Simulation summary

compound & space group & system & functional & mean electron mass [m_e] \\
\hline
W$_3$MoS$_7$Te & Cm & two-dimensional (2D) nanosheet, 2-layer stack & r²SCAN+D3(BJ) & 0.38 \\